| Compound | Space group | Functional | Result |
|---|---|---|---|
| tetragonal Ba2YO3F | P4/nmm | r²SCAN | mean Bader charge (Ba) 1.55 e; mean Bader charge (Y) 2.16 e; mean Bader charge (O) -1.46 e; mean Bader charge (F) -0.88 e |
| triclinic C15H18N2O2 | P1 | r2SCAN+rVV10 | mean Bader charge (C) 0.24 e; mean Bader charge (H) 0.08 e; mean Bader charge (O) -1.25 e; mean Bader charge (N) -1.34 e |
| HfZrTiNi2Pd2As4 | Pm | r²SCAN | mean Bader charge (Hf) 1.77 e; mean Bader charge (Zr) 1.65 e; mean Bader charge (Ti) 1.45 e; mean Bader charge (Ni) -0.20 e; mean Bader charge (Pd) -0.47 e; mean Bader charge (As) -0.88 e |
| trigonal Ca3Sb2 | P-3m1 | r2SCAN+rVV10 | mean Bader charge (Ca) 1.40 e; mean Bader charge (Sb) -2.10 e |
| orthorhombic Zn4Ga3 | Immm | r²SCAN | mean Bader charge (Zn) 0.06 e; mean Bader charge (Ga) -0.08 e |
| Sr2Cu4InGa3 | P-4m2 | r²SCAN | mean Bader charge (Sr) 1.38 e; mean Bader charge (Cu) -0.49 e; mean Bader charge (In) -0.05 e; mean Bader charge (Ga) -0.24 e |
| monoclinic Na2Li2NiTeO6 | C2 | r2SCAN+U | mean Bader charge (Na) 0.86 e; mean Bader charge (Li) 0.91 e; mean Bader charge (Ni) 1.29 e; mean Bader charge (Te) 3.34 e; mean Bader charge (O) -1.36 e |
| tetragonal Ru2HfSi | P4/mmm | r²SCAN | mean Bader charge (Ru) -0.90 e; mean Bader charge (Hf) 1.64 e; mean Bader charge (Si) 0.16 e |